Q: What does rev-vdW-DF2//r²SCAN+rVV10 give for the etch step (*Ge)2GeCl2 → the surface without it + GeCl2(g) (GeCl2 leaving; once the site has reacted with 1 HCl) on H-Ge(100) surface (2×1, 1 H on each dimer atom) (1.28 nm² cell) (remark: r2SCAN+rVV10 missed its lab check on barriers; the saddle may be that of another motion)?
A: The activation barrier is 1.46 eV, the reverse barrier (from the adsorbed products) is 0.07 eV and the overall barrier (largest rise from any state to a later one, desorption included) is 1.96 eV.

Task: estimate the HSE06-D3(BJ)//r²SCAN+rVV10 result for the etch step (*CH2)(*O)2SiF + HF(g) + NH3(g) → (*CH2)(*O)SiF2 + *OH + NH3(g) (HF breaking the Si-O back bond, with NH3 as the proton's relay; CH2 in place of one of the site's O neighbours) on OH-terminated SiO2(101) (α-cristobalite, single silanols, 4.9 OH nm⁻²) (1.63 nm² cell) (remark: r2SCAN+rVV10 missed its lab check on barriers; a higher saddle may lie on the way; a proton is already shared or passed in the adsorbed state).
Answer: activation barrier (from the adsorbed state) 1.45 eV

Task: estimate the RPBE//r²SCAN+rVV10 result for the etch step (*N)3SiF + HF(g) + NH3(g) → (*N)2SiF2 + *NH + NH3(g) (HF breaking the Si-N back bond, with NH3 as the proton's relay) on amorphous Si3N4 surface terminated with 4.3 NH2 and 4.3 NH per nm² (at the Si that starts bonded to F at 1.60, N at 1.73, N at 1.76 and N at 1.78 Å, whose 1.73 Å bond breaks, 1.16 nm² cell) (remark: r2SCAN+rVV10 missed its lab check on barriers; a higher saddle may lie on the way; its edge-sharing tetrahedra may be unusually reactive; one patch of a glass that a learned potential made; one site of one small amorphous model; other bonds change too; the surface is metastable, as it has a lower form).
Answer: activation barrier (from the adsorbed state) 1.55 eV, transition-state energy (relative to the separated reactants) 0.86 eV and reverse barrier (from the adsorbed products) 0.77 eV

Task: estimate the HSE06-D3(BJ)//r²SCAN+rVV10 result for the etch step Cl2(g) → Cl (on a further Si) + Cl (on a further Si), with the surface's Si-Si and Si-Si parted, and Si-H formed (the first reaction of Cl2 near the Ge-Si back bond of (*Si)GeCl3) on Si(111) with every top Si atom bearing a single H (1.15 nm² cell) (remark: r2SCAN+rVV10 missed its lab check on barriers; another bond may react more easily; its electronic state is in doubt).
Answer: activation barrier (from the adsorbed state) 0.95 eV, transition-state energy (relative to the separated reactants) 0.66 eV, reverse barrier 1.46 eV and overall barrier (largest rise from any state to a later one) 0.95 eV